* K4ZnP2 [R-3m]: HSE06 hybrid DFT computed electronic band gap 1.7 eV
* NiCuZn [P4mm], (0 0 1) face: RPBE carbon adsorption energy calculated with the RPBE functional 2.55 eV, oxygen adsorption energy calculated with the RPBE functional 0.53 eV, RPBE adsorption energy difference E_ads(C) − E_ads(O) 2.01 eV
* LiSnBr3 [R3c]: r2SCAN+rVV10 self-trapped hole (STH) binding energy 0.57 eV, self-trapped hole level depth 1.47 eV
* CeZrOs4 [P-3m1]: DFT (PBE) E_f -0.3 eV/atom
* Ba2RhPt [P-3m1], (10-10) face: r2SCAN meta-GGA work function Φ 1.7 eV
* SrBe2S3 [Cmcm]: r2SCAN+rVV10 magnetic moment per atom 0.0 μB per atom
* NpCu2As2 [P-3m1]: r2SCAN meta-GGA (remark: the magnetic order is undecided) max. atomic moment 3.48 μ_B, Js 0.43 T, absolute value of the spin polarization at EF 9 %, energy by which FM order is favored over the best competing order 0.0 meV per magnetic atom
* Cs2Mg2(SO4)3 [P63], (11-20) face: r2SCAN meta-GGA surface energy σ 0.5 J/m2